Computed values

an O vacancy with added H near the interface of orthorhombic Hf0.5Zr0.5O2(100) on amorphous SiO2, 3.0 Å into the orthorhombic Hf0.5Zr0.5O2 from interface 1; TASK (remark: one site in one model; shallow levels aren't counted; the passivant doesn't stay bonded at the defect; a nearby site is lower; a lower state of another sort isn't counted; includes a wider rearrangement of the stack; its depth differs with its charge); lowest-energy charge state with the Fermi level at the valence-band maximum of orthorhombic Hf<sub>0.5</sub>Zr<sub>0.5</sub>O<sub>2</sub>: 3 e; stable charge state with the Fermi level at the CBM of orthorhombic Hf<sub>0.5</sub>Zr<sub>0.5</sub>O<sub>2</sub>: -1 e